When neutral C on the Si site (C_Si) in 2H-carborundum ((0001)-oriented, in-plane biaxial strain of -0.75%, supercell size 36 atoms) is calculated with PBEsol, the average outward breathing displacement of the defect's nearest neighbours is -0.217 angstrom and the largest host-atom relaxation distance is 0.219 angstrom. We ran r²SCAN on a neutral Ti monovacancy (V_Ti) in TiTaRe2 (Fm-3m) (supercell size: 32 atoms) and found that its average outward breathing displacement of the defect's nearest neighbours is -0.005 angstrom and its largest host-atom relaxation distance is 0.029 angstrom. We ran PBE+D3(BJ) on a neutral Mo monovacancy (V_Mo) in MoNbS4 (P-6m2) (supercell size: 24 atoms) and found that its average outward breathing displacement of the defect's nearest neighbours is 0.041 angstrom and its largest host-atom relaxation distance is 0.058 angstrom. We ran PBEsol on neutral Pt on the Ge site (Pt_Ge) in ordered TiPtGe0.5Si0.5 (P-4m2) ((001)-oriented, in-plane biaxial strain of -0.75%, supercell size 48 atoms) and found that its average outward breathing displacement of the defect's nearest neighbours is 0.126 angstrom and its largest host-atom relaxation distance is 0.127 angstrom. We ran PBE on a neutral As vacancy in zinc-blende GaAs (F-43m) (32-atom cell) and found that its average outward breathing displacement of the defect's nearest neighbours is -0.220 angstrom and its largest host-atom relaxation distance is 0.220 angstrom. When neutral W on the Zr site (W_Zr) (site 2 of 3) in Zr3WTiC5 (R3m) (supercell size: 30 atoms) is calculated with r²SCAN, the average outward breathing displacement of the defect's nearest neighbours is -0.087 angstrom. When a neutral Si monovacancy (V_Si) (next to 1 Ge and 3 Si) in ordered Si0.5Ge0.5 (P-6m2) (supercell size: 32 atoms) is calculated with PBE, the average outward breathing displacement of the defect's nearest neighbours is 0.402 angstrom and the largest host-atom relaxation distance is 0.719 angstrom. We ran PBE on a neutral O vacancy (next to 2 Li and 2 Ti) in LiBiTi2O6 (Pm) (30-atom cell) and found that its average outward breathing displacement of the defect's nearest neighbours is 0.106 angstrom and its largest host-atom relaxation distance is 0.291 angstrom. We ran PBE on neutral Cu on the Co site (Cu_Co) in Co2Cu (I4/mmm) (supercell size: 27 atoms) and found that its average outward breathing displacement of the defect's nearest neighbours is 0.016 angstrom and its largest host-atom relaxation distance is 0.025 angstrom. We ran r²SCAN on a neutral Ti vacancy (next to 6 N) in Ti2NbCN2 (P3m1) (24-atom cell) and found that its average outward breathing displacement of the defect's nearest neighbours is 0.093 angstrom and its largest host-atom relaxation distance is 0.094 angstrom. We ran PBEsol on a neutral Ca monovacancy (V_Ca) in CaCuO2 (P4/mmm) (supercell size: 32 atoms) and found that its average outward breathing displacement of the defect's nearest neighbours is 0.137 angstrom and its largest host-atom relaxation distance is 0.139 angstrom. When a neutral C monovacancy (V_C) (site 2 of 3) in GeSi8C3 (P3m1) (supercell size: 36 atoms) is calculated with PBEsol, the average outward breathing displacement of the defect's nearest neighbours is -0.219 angstrom and the largest host-atom relaxation distance is 1.459 angstrom. When a neutral O monovacancy (V_O) in AgO (silver monoxide) (P4_2/mmc) (supercell size: 32 atoms) is calculated with r²SCAN, the average outward breathing displacement of the defect's nearest neighbours is -0.216 angstrom and the largest host-atom relaxation distance is 0.223 angstrom. When neutral Ge on the Mg site (Ge_Mg) in MgGeN2 (magnesium germanium nitride) (P3m1) (+1.6% biaxial strain in the (0001) plane of the ordered structure, 36-atom supercell) is calculated with PBEsol, the average outward breathing displacement of the defect's nearest neighbours is -0.145 angstrom and the largest host-atom relaxation distance is 0.168 angstrom. We ran PBEsol on a neutral Zn monovacancy (V_Zn) (12-fold site) in SrZn13 (Fm-3c) (supercell size: 28 atoms) and found that its average outward breathing displacement of the defect's nearest neighbours is -0.075 angstrom and its largest host-atom relaxation distance is 0.082 angstrom. When a neutral Ni monovacancy (V_Ni) (site 2 of 3) in Fe3CoNi8 (Cmmm) (supercell size: 24 atoms) is calculated with PBE, the average outward breathing displacement of the defect's nearest neighbours is -0.022 angstrom and the largest host-atom relaxation distance is 0.077 angstrom. We ran PBEsol on neutral Pt on the Mo site (Pt_Mo) in MoPt (P-6m2) ((0001)-oriented, in-plane biaxial strain of -1%, supercell size 36 atoms) and found that its average outward breathing displacement of the defect's nearest neighbours is 0.006 angstrom and its largest host-atom relaxation distance is 0.036 angstrom. We ran PBE+D3(BJ) on neutral S on the Te site (S_Te) (site 2 of 3) in ordered GaTe0.75S0.25 (P3m1) (supercell size: 32 atoms) and found that its average outward breathing displacement of the defect's nearest neighbours is -0.098 angstrom and its largest host-atom relaxation distance is 0.100 angstrom. When a neutral Cs monovacancy (V_Cs) in Cs2SiAs2 (Ibam) (supercell size: 30 atoms) is calculated with PBEsol, the average outward breathing displacement of the defect's nearest neighbours is -0.057 angstrom and the largest host-atom relaxation distance is 0.315 angstrom. When a neutral Ca vacancy in CaCH2O3Cl (C2/m) (32-atom cell) is calculated with r²SCAN, the average outward breathing displacement of the defect's nearest neighbours is 0.066 angstrom and the largest host-atom relaxation distance is 0.911 angstrom. When a neutral Pd monovacancy (V_Pd) in B2 MnPd (Pm-3m) (supercell size: 32 atoms) is calculated with r²SCAN, the average outward breathing displacement of the defect's nearest neighbours is -0.080 angstrom and the largest host-atom relaxation distance is 0.081 angstrom. When a neutral In monovacancy (V_In) in ordered In0.5Al1.5O3 (R3) (supercell size: 40 atoms) is calculated with PBEsol, the average outward breathing displacement of the defect's nearest neighbours is 0.082 angstrom and the largest host-atom relaxation distance is 0.243 angstrom. When a neutral Se monovacancy (V_Se) (site 2 of 4) in PbCdSe2 (P3m1) (supercell size: 32 atoms) is calculated with rev-vdW-DF2, the average outward breathing displacement of the defect's nearest neighbours is -0.536 angstrom and the largest host-atom relaxation distance is 0.547 angstrom. We ran r²SCAN on a neutral Ru monovacancy (V_Ru) (next to 1 Ge, 6 Ru and 6 Si) in ordered RuGe0.25Si0.75 (R3) (supercell size: 32 atoms) and found that its average outward breathing displacement of the defect's nearest neighbours is -0.058 angstrom and its largest host-atom relaxation distance is 0.210 angstrom.